{"formula": "Au3Ni16PdV4", "sg": "P-43m", "xc": "PBEsol", "ΔH_mix relative to VPdNi4 (F-43m) and VAuNi4 (F-43m) [meV/atom]": -3.140}